Formula; Functional; Remark; Minimum energy thermochemically required for the reaction at 0 K [eV]
gas-phase dissociative ionization e⁻ + TiCpF3 → TiF3⁺ + Cp + 2 e⁻; ωB97M-V//ωB97X-D3(BJ); not checked against measurements; 12.45